Simulation summary

amorphous In-Ga-Zn oxide (In:Ga:Zn = 5:1:3), O atom (neighbours In at 2.11 Å (which has 6 O), In at 2.12 Å (6 O), In at 2.21 Å (6 O)), defect-free, quenched sample 1, 1 eV broadening, energy scale calibrated to ZnO's measured peak | LAK with a full core hole on r2SCAN geometries (remark: such values missed their lab check; a learned potential made the glass) | peak energy of the O K-edge absorption (5th of 5 peaks) 547.2 eV
a-Ga<sub>2</sub>O<sub>3</sub>, O atom (neighbours Ga at 1.92 Å (which has 5 O), Ga at 1.96 Å (3 O), Ga at 2.03 Å (5 O), Ga at 2.10 Å (5 O); 3.53 Å from the defect) at an O vacancy (charge 0; the missing O was bonded to 3 Ga; nearest metals Ga at 1.2 Å, Ga at 1.9 Å, Ga at 2.5 Å, Ga at 3.3 Å and Ga at 3.4 Å), 1 eV broadening, energy scale calibrated to ZnO's measured peak | r2SCAN with half a core hole (remark: such values missed their lab check; a learned potential made the glass; includes a lasting rearrangement of the glass) | peak energy of the O K-edge absorption (5th of 6 peaks) 544.9 eV | peak energy of the O K-edge absorption (6th of 6 peaks) 546.7 eV
amorphous InGaZnO_x (In/Ga/Zn molar ratio 4/2/3), O atom (neighbours Zn at 2.02 Å (which has 4 O), In at 2.04 Å (5 O), Zn at 2.11 Å (5 O), In at 2.12 Å (6 O)), defect-free, quenched sample 1, 1 eV broadening, energy scale calibrated to ZnO's measured peak | r2SCAN with a full core hole (remark: such values missed their lab check; a learned potential made the glass) | peak energy of the O K-edge absorption (5th of 5 peaks) 546.6 eV
amorphous InGaZnO4 of low density (4.75 g/cm³), O atom (neighbours Ga at 1.82 Å (which has 4 O), In at 2.10 Å (4 O), In at 2.23 Å (5 O); 3.16 Å from the defect) at an O vacancy (charge +2; the missing O was bonded to 1 In and 2 Zn; nearest metals In at 2.3 Å, Zn at 2.5 Å, Zn at 2.8 Å, Ga at 3.2 Å and Ga at 3.4 Å), 1 eV broadening, energy scale calibrated to ZnO's measured peak | LAK with a full core hole on r2SCAN geometries (remark: such values missed their lab check; a learned potential made the glass) | peak energy of the O K-edge absorption (5th of 6 peaks) 540.8 eV | peak energy of the O K-edge absorption (6th of 6 peaks) 544.0 eV
a-InZnO (In:Zn = 1:3), O atom (neighbours Zn at 1.97 Å (which has 4 O), Zn at 1.99 Å (4 O), Zn at 1.99 Å (4 O), In at 2.16 Å (5 O)), defect-free, quenched sample 1, 1 eV broadening, energy scale calibrated to ZnO's measured peak | r2SCAN with a full core hole (remark: such values missed their lab check; a learned potential made the glass) | peak energy of the O K-edge absorption (5th of 5 peaks) 546.7 eV
a-In<sub>2</sub>O<sub>3</sub>, O atom (neighbours In at 2.10 Å (which has 6 O), In at 2.19 Å (6 O), In at 2.19 Å (6 O)), defect-free, quenched sample 4, 1 eV broadening, energy scale calibrated to ZnO's measured peak | r2SCAN with half a core hole (remark: such values missed their lab check; a learned potential made the glass) | peak energy of the O K-edge absorption (5th of 5 peaks) 546.6 eV
a-InGaO (In:Ga = 3:1), O atom (neighbours Ga at 1.88 Å (which has 4 O), Ga at 1.94 Å (5 O), In at 2.12 Å (5 O); 2.93 Å from the defect) at an O vacancy (charge 0; the missing O was bonded to 3 In and 1 Ga; nearest metals Ga at 1.6 Å, In at 1.9 Å, In at 2.4 Å, In at 2.5 Å and In at 3.7 Å), 1 eV broadening, energy scale calibrated to ZnO's measured peak | r2SCAN with half a core hole (remark: such values missed their lab check; a learned potential made the glass) | peak energy of the O K-edge absorption (5th of 5 peaks) 544.3 eV
amorphous InGaZnO_x (In/Ga/Zn molar ratio 2/1/2), O atom (neighbours Zn at 1.88 Å (which has 3 O), Zn at 1.94 Å (4 O), In at 2.03 Å (6 O); 3.02 Å from the defect) at an O vacancy (charge 0; the missing O was bonded to 1 In and 3 Zn; nearest metals Zn at 1.5 Å, Zn at 1.6 Å, In at 2.0 Å, Zn at 3.1 Å and Ga at 3.6 Å), 1 eV broadening, energy scale calibrated to ZnO's measured peak | r2SCAN with half a core hole (remark: such values missed their lab check; a learned potential made the glass) | peak energy of the O K-edge absorption (5th of 5 peaks) 545.9 eV
amorphous InGaZnO_x (In/Ga/Zn molar ratio 4/1/1), O atom (neighbours Ga at 1.82 Å (which has 4 O), Zn at 1.85 Å (4 O), In at 2.22 Å (4 O); 3.37 Å from the defect) at an O vacancy (charge 0; the missing O was bonded to 3 In and 1 Ga; nearest metals Ga at 1.5 Å, In at 1.8 Å, In at 2.3 Å, In at 2.8 Å and In at 3.8 Å), 1 eV broadening, energy scale calibrated to ZnO's measured peak | LAK with a full core hole on r2SCAN geometries (remark: such values missed their lab check; a learned potential made the glass) | peak energy of the O K-edge absorption (5th of 5 peaks) 546.7 eV
amorphous InGaZnO_x (In/Ga/Zn molar ratio 1/2/1), O atom (neighbours Ga at 1.84 Å (which has 4 O), Zn at 1.95 Å (4 O), Ga at 1.98 Å (5 O)), defect-free, quenched sample 4, 1 eV broadening, energy scale calibrated to ZnO's measured peak | r2SCAN with half a core hole (remark: such values missed their lab check; a learned potential made the glass) | peak energy of the O K-edge absorption (5th of 5 peaks) 546.1 eV
amorphous InGaZnO_x (In/Ga/Zn molar ratio 2/1/1), O atom (neighbours In at 2.17 Å (which has 6 O), In at 2.18 Å (5 O), In at 2.19 Å (5 O), In at 2.24 Å (6 O)), defect-free, quenched sample 3, 1 eV broadening, energy scale calibrated to ZnO's measured peak | LAK with a full core hole on r2SCAN geometries (remark: such values missed their lab check; a learned potential made the glass) | peak energy of the O K-edge absorption (5th of 5 peaks) 545.2 eV
amorphous InGaZnO_x (In/Ga/Zn molar ratio 1/1/4), O atom (neighbours Ga at 1.83 Å (which has 4 O), Zn at 1.92 Å (4 O), In at 2.28 Å (6 O)), defect-free, quenched sample 2, rearranged to a lower form, 1 eV broadening, energy scale calibrated to ZnO's measured peak | r2SCAN with half a core hole (remark: such values missed their lab check; a learned potential made the glass) | peak energy of the O K-edge absorption (5th of 5 peaks) 543.3 eV
amorphous In-Ga-Zn oxide (In:Ga:Zn = 1:3:2), O atom (neighbours Ga at 1.84 Å (which has 4 O), Ga at 1.93 Å (5 O), Zn at 2.04 Å (5 O)), defect-free, quenched sample 1, 1 eV broadening, energy scale calibrated to ZnO's measured peak | r2SCAN with half a core hole (remark: such values missed their lab check; a learned potential made the glass) | peak energy of the O K-edge absorption (5th of 6 peaks) 541.0 eV | peak energy of the O K-edge absorption (6th of 6 peaks) 543.2 eV
amorphous In-Ga-Zn oxide (In:Ga:Zn = 5:1:6), O atom (neighbours Zn at 2.00 Å (which has 3 O), In at 2.09 Å (5 O), Zn at 2.17 Å (5 O), Zn at 2.19 Å (4 O); 2.9 Å from the defect) at an O vacancy (charge 0; the missing O was bonded to 2 In and 2 Zn; nearest metals In at 1.6 Å, Zn at 1.8 Å, Zn at 2.1 Å, In at 2.3 Å and Ga at 3.7 Å), 1 eV broadening, energy scale calibrated to ZnO's measured peak | r2SCAN with a full core hole (remark: such values missed their lab check; a learned potential made the glass) | peak energy of the O K-edge absorption (5th of 5 peaks) 546.3 eV
amorphous In-Ga oxide (In:Ga = 1:1), O atom (neighbours Ga at 1.85 Å (which has 5 O), In at 2.02 Å (6 O), In at 2.22 Å (6 O)), defect-free, quenched sample 2, 1 eV broadening, energy scale calibrated to ZnO's measured peak | LAK with a full core hole on r2SCAN geometries (remark: such values missed their lab check; a learned potential made the glass) | peak energy of the O K-edge absorption (5th of 5 peaks) 546.3 eV